First-principles data

β-Ga2O3 (C2/m), Li on Ga's site, charge 0, spin 1, on the Ga site with 4 O at a mean 1.84 Å, about C1 symmetry, nucleus: O with 3 Ga at 1.85 to 2.00 Å, 4.93 Å from the atom with the most spin | r2SCAN on HSE06 geometries | ¹⁷O quadrupolar coupling constant C_Q 2.81 MHz | Voronoi atomic spin population ρ 0.156 electrons
ordered Sc0.125Al0.875N (#8), bismuth dopant on a scandium site, ordered alloy | r²SCAN | net atomic charge of Bi from Bader analysis, defect charge state +2 1.96 e | net atomic charge of Bi from Bader analysis, defect charge state +1 1.63 e | net atomic charge of Bi from Bader analysis, defect charge state 0 1.43 e | net atomic charge of Bi from Bader analysis, defect charge state -1 0.92 e
InP, magnesium–nitrogen complex (Mg(In)–N(P)), charge -1, C3v symmetry, local vibrational mode: the 3rd highest of 4, in a phonon gap | PBEsol at r2SCAN's lattice (remark: its lab check passed, but had no case like this) | harmonic frequency calculated in the 64-atom host supercell with one k-point 213 cm-1
dimerized Si(100)-(2×1) with one terminal Si-I bond per dimer atom, etch step (*Si)2(*SiI)SiI + H2O(g) → (*Si)2(*SiI)Si(OH) + HI(g) (H2O replacing I), simulation cell of 1.18 nm² | r2SCAN+rVV10 (remark: this method missed its lab check on barriers; a higher saddle may lie on the way; includes the strain of a crowded layer) | forward barrier from the adsorbed state 0.93 eV | energy of the transition state with respect to the infinitely separated reactants 0.73 eV | reverse activation energy relative to the adsorbed products 1.13 eV | overall reaction barrier, taken as the greatest climb from any state to a later one on the energy profile including desorption 0.93 eV